Compound, Case, Theory, Remark, "Infrared intensity I_⊥ (per cell, field perpendicular to the surface plane) [km/mol]"
α-cristobalite SiO2(101) surface with 4.9 single silanol groups per nm², "band of the bend of CH bonded to two C and Hf (the 2nd highest in wavenumber of 6 such; 2 modes per cell) at the reacting site before the step O-Hf(C5H5)2Cl* + H2O → O-Hf(C5H5)2(OH)* + HCl (earlier: HfCp2Cl2 binds at O-H and loses Cl as HCl), 1.6 nm² per periodic cell", r²SCAN+rVV10, not checked against measurements, 0.0